| compound | space group | case | functional | surface energy per unit area [J/m2] |
|---|---|---|---|---|
| Au3RhBa6 | P21/c, No. 14 | (001) surface plane | r2SCAN | 0.4 |